Simulation summary

At the LDA on r2SCAN+rVV10 geometries level, a free-standing (100) film of 8 cation layers cut from tetragonal (P42/nmc) ZrO2 (indexed on a 3.6 × 3.6 × 5.2 Å cell, with 2 H2O taken up on each face per 37 Å² cell) (remark: the same calculation in r2SCAN+rVV10 missed its lab check; rough, as the bare film leaves this phase) shows an energy of adsorption on the initially bare film, per H$_{2}$O (negative when energetically favoured) of -1.625 eV.
At the DFT-r2SCAN level, an O atom (neighbours Ga at 1.86 Å (which has 4 O), Ga at 1.93 Å (4 O), Zn at 2.11 Å (4 O); 2.71 Å from the defect) at an O vacancy (charge +1; the missing O was bonded to 3 Ga; nearest metals Ga at 1.9 Å, Ga at 2.1 Å, Ga at 2.2 Å, Zn at 2.9 Å and Ga at 3.0 Å) in amorphous Ga-Zn-O with Ga:Zn = 5:1 (remark: a learned potential made the glass; it may ionize in a larger cell; this form is never the stable one in HSE06) shows a site-projected s spin magnetisation (PAW sphere) of 0.015 electrons and an atomic p spin population (PAW sphere) of 0.044 electrons.
At the rev-vdW-DF2 level, SiIOCH(CH$_{2}$N(CH$_{3}$)$_{2}$)(CH$_{3}$)* on NiSi$_{2}$(111) (Si-terminated) (remark: this method missed its lab check) shows a formation energy (against CH4(g), NH3(g), H2O(g), SiH4(g), HI(g) and H2(g)) of 1.87 eV.
At the HSE06-D3(BJ)//r2SCAN+rVV10 level, a neutral Ge atom on Si's site in hydrogen-covered (11$\bar{2}$0) surface of 4H-SiC (slab area 1.07 nm² per cell) (remark: its k-points omit Γ, so the gap may be too wide) shows a computed gap of the thin slab with its surface states (with Ge in the third atomic layer) of 4.13 eV, a highest occupied level of the slab (with Ge in the third atomic layer, relative to vacuum) of -5.83 eV, a lowest unoccupied level of the slab (with Ge in the third atomic layer, relative to vacuum) of -1.70 eV, a computed gap of the thin slab with its surface states (with Ge in the fourth atomic layer) of 4.13 eV, a highest occupied level of the slab (with Ge in the fourth atomic layer, relative to vacuum) of -5.82 eV and a lowest unoccupied level of the slab (with Ge in the fourth atomic layer, relative to vacuum) of -1.69 eV.
At the BEEF-vdW on rescaled rev-vdW-DF2 geometries level, Ti-doped Al(111) (one substitutional Ti in the topmost layer) (remark: the same calculation in rev-vdW-DF2 missed its lab check on pure metals) shows an E$_{sub}$ (Ti replacing Al, solid Ti and Al as references) of -0.71 eV and a seg. energy (ref. like site at depth 4.7 Å, negative favors this site) of 0.55 eV.
According to scalar-relativistic r2SCAN, a free pair of neutral calcium and chromium atoms (interaction energy as a fraction of the bare internuclear repulsion, lowest state identified) (remark: not checked against measurements) has a ratio of the interatomic potential to the unscreened nuclear Coulomb repulsion at 1.1 Å of 0.00719, a ratio of the interatomic potential to the unscreened nuclear Coulomb repulsion at 1.2 Å of 0.00506, a ratio of the interatomic potential to the unscreened nuclear Coulomb repulsion at 1.3 Å of 0.00353, a ratio of the interatomic potential to the unscreened nuclear Coulomb repulsion at 1.4 Å of 0.00246, a ratio of the interatomic potential to the unscreened nuclear Coulomb repulsion at 1.5 Å of 0.00174 and a ratio of the interatomic potential to the unscreened nuclear Coulomb repulsion at 1.6 Å of 0.00128.
According to r2SCAN+rVV10, AlN(0001), with NH2 on three in four of the top Al atoms and NH3 on the rest, after replacing 9.0 NH2 per nm² by Cl (1.00 nm² cell) (remark: the polar slab has an unscreened field) has a HOMO level of the slab's upper half relative to vacuum of -6.31 eV.
According to r2SCAN+rVV10, an S atom (bonded to H and C, and to 2 Ru of the surface) of intact adsorbed EtSH on clean RuAl(110) (coverage 1.00 × 10¹⁴ cm⁻²) (remark: at best metastable, as a reacted form is lower) has a S–H bond length of 1.36 Å, a S–C bond length of 1.84 Å, a d(S–Ru_surf) of 2.29 Å and a Δz above the uppermost heavy atom of the adsorbate-free surface of 1.9 Å.
At the transition-state theory on optB88-vdW//r2SCAN+rVV10 level, the reaction [C4H9S]* + Hf(OiPr)4 → OiPr* + [C4H9S]Hf(OiPr)3 (Hf(OiPr)4 = tetraisopropoxohafnium) at a full inhibitor layer of butanethiol (bound by BuSH → C4H9S* + ½ H2; 6.1 per nm²), less one molecule per cell, on bare Cu(111) slab (lateral cell area 1.48 nm², under 10 Pa of gas) (remark: not checked against measurements; a higher saddle may lie on the way; a surface atom is drawn up, over an unknown barrier; an inhibitor lifts off the surface, over an unknown barrier; from a constrained structure, not a true saddle; the separated products may be too high; the true top may be higher; with estimated vibrations) shows a log10 of the net rate per site in s⁻¹ at 150 °C, for this reaction in the absence of competing ones of -20.4, a log10 of the net rate per site in s⁻¹ at 250 °C, for this reaction in the absence of competing ones of -17.3 and a log10 of the net rate per site in s⁻¹ at 350 °C, for this reaction in the absence of competing ones of -15.1.
According to PBEsol on rescaled r2SCAN geometries, the In-Pd complex formed by replacing two Ag atoms with one In and one Pd in Ag (space group Fm$\bar{3}$m) (108-site cell, d$_{pair}$ = 4.12 Å, site-to-site distance 4.11 Å, 4 host neighbors in common) (remark: the same calculation in r2SCAN missed its lab check on indium's pairs in Cu and Ag; may not be converged with the k-mesh) has an E$_{bind}$ (> 0 attractive, < 0 repulsive) of -0.014 eV.
At the ωB97M-V//ωB97X-D3(BJ) level, gaseous Ti(SH)3⁻ (triplet, anion of: tris(sulfanyl)titanium) (remark: the singlet is spin-contaminated, so the true gap is probably about twice this) shows a singlet energy relative to the triplet (without ZPE) of 0.29 eV.
At the RPBE on rescaled rev-vdW-DF2 geometries level, the Si-terminated IrSi(011) surface with one Si atom at 4.5 Å depth replaced by Sb (shortest axis b, longest axis c) (remark: the same calculation in rev-vdW-DF2 missed its lab check on pure metals; a whole plane shifted sideways, so it may depend on the slab's size) shows a substitution energy E$_{sub}$ with SbH$_{3}$ gas minus 3/2 H$_{2}$ as the Sb reservoir and solid Si as the Si reservoir of 0.41 eV.
According to BEEF-vdW on rescaled rev-vdW-DF2 geometries, the outward H diffusion step at the NiSi(111) surface terminated by Ni and Si (axes b < a < c, 1.3 H atoms/nm², from its most stable site up to 2.15 Å deep to that on the surface) (remark: not checked against measurements; a lower route may have been missed) has an overall ΔE‡ (no ZPE correction) of 0.00 eV.
At the ωB97M-V//ωB97X-D3(BJ) level, the gas-phase reaction CClBr$_{2}$⁻ → CBr$_{2}$⁻ + Cl (remark: not checked against measurements) shows a dissociation energy D_0 of 3.28 eV.
At the HSE06 (relaxed in HSE06) level, H_i in amorphous InGaZnO$_{4}$ with a low mass density of 4.75 g/cm³ (averaged over sites) (remark: a learned potential made the glass; not checked against measurements; some of its traps are shallow in r2SCAN, and may ionise in a larger cell) shows a hydride-to-hydroxyl conversion energy at charge -1 with two electrons trapped beside the OH of -0.59 eV.
According to RPBE, an isolated Cu adatom on Mo(110) with 25% In in the top layer (remark: the same calculation in r2SCAN+rVV10 missed its lab check on metal adatoms; the added element's arrangement is assumed) has an E$_{ads}$ (vs. isolated atom, negative = bound) of -2.878 eV.
At the DFT-r2SCAN level, the boundary in a bicrystal of WC-type MoP twinned on (21$\bar{3}$1) (remark: not checked against measurements) shows a grain boundary energy of 1.571 J m-2 and a V$_{xs}$/A of 0.29 Å.
According to DFT-r2SCAN, N-decorated O vacancy near the interface of amorphous HfO$_{2}$ on amorphous InGaZn$_{4}$O$_{7}$ (z = 2.7 Å into amorphous InGaZn$_{4}$O$_{7}$, with z = 0 at interface 1) (remark: one site in one model; includes a wider rearrangement of the stack; a lower structure may be missing; not checked against measurements) has an E$_{reaction}$ (passivation, N$_{2}$ reservoir) at E$_{F}$ = E$_{midgap}$ of amorphous InGaZn$_{4}$O$_{7}$, negative for exothermic of 2.71 eV and a reaction energy of passivation by NH$_{3}$ with release of 3/2 H$_{2}$, Fermi level at midgap of amorphous InGaZn$_{4}$O$_{7}$ (negative = exothermic) of 3.70 eV.
According to r2SCAN ΔSCF on r2SCAN+rVV10 geometries, a surface Ir atom (bonded to O and 9 Ir; 1.2 Å below the surface's top heavy atom; one of 12 alike) of Ir(111) surface with a 1/4 ML (2×2) oxygen overlayer in fcc hollow sites has an Ir 4f7/2 core-level binding energy (CLBE, Fermi-level reference, aligned to one measured peak) of 60.71 eV, a ΔBE(Ir 4f7/2) vs. the substrate peak of -0.10 eV, an initial-state contribution to the Ir 4f7/2 core-level shift relative to the substrate peak of -0.12 eV and a final-state contribution to the Ir 4f7/2 core-level shift relative to the substrate peak of 0.02 eV.
At the DFT-r2SCAN level, polar orthorhombic HfO$_{2}$ (space group 29) with cation-site Mg at 6.25% and compensating O vacancies on 3.12% of the O sublattice (stress-free, one SQS (Hf$_{30}$Mg$_{2}$O$_{62}$), homogeneous switching, polar layers become spacers and spacers become polar) (remark: not checked against measurements; another path to the same state is lower) shows a polarisation switching barrier of 89.7 meV per formula unit.
At the r2SCAN+rVV10 level, 4-atom manganese nucleus on α-cristobalite SiO$_{2}$(101) bearing 4.9 single (non-geminal) silanols per nm² (lowest-energy flat-lying configuration) (remark: its magnetic state differs between methods) shows a d$_{min}$(Mn-Mn) in the cluster of 2.60 Å, a nearest-neighbour distance to surface O of 2.28 Å, an overall charge state of the cluster from Bader charge analysis of 0.24 e, a total Hirshfeld spin moment of the cluster of 19.7 μ_B and an energy to detach the cluster from the support with its shape held frozen (positive if bound) of 1.00 eV.
At the rev-vdW-DF2//r2SCAN+rVV10 level, the reaction [C4H9O3P]H* + Ru(EtCp)2 → [C4H9O3P]Ru(EtCp)* + EtCpH (Ru(EtCp)2 = bis(ethylcyclopentadienyl)ruthenium) at a full inhibitor layer of butylphosphonic acid (bound by BuPO3H2 + H* → PC4H10O3* + H2; 5.1 per nm²), less one molecule per cell, on silicon (100) surface, 2×1 dimer reconstruction, with one hydrogen atom on each dimer atom (simulation cell cross-section 1.18 nm²) (remark: not checked against measurements; a higher saddle may lie on the way) shows a transition-state level, with the zero of energy at the separated reactants of 3.42 eV and an activation energy from the adsorbed state of 4.09 eV.
At the harmonic transition-state theory on optB88-vdW//rev-vdW-DF2 level, the reaction CN* → C* + N* on W(110) (remark: the same calculation in rev-vdW-DF2 missed its lab check on barriers) shows a log₁₀ of the forward rate constant k$_{f}$ (s⁻¹) at 200 °C of -2.1, a log₁₀ of the forward rate constant k$_{f}$ (s⁻¹) at 300 °C of 0.6, a log₁₀ of the forward rate constant k$_{f}$ (s⁻¹) at 400 °C of 2.5 and a log₁₀(k_−1/s⁻¹), reverse step, per site with θ = 1 for each reacting adsorbate, T = 300 °C of -5.3.
At the DFT-PBEsol level, randomly placed Al vacancies in Al3Sc (space group Pm-3m) (5.8 per 100 lattice sites, or 8% of the Al sites) shows a density of states at the Fermi level of 0.38 states/(eV atom).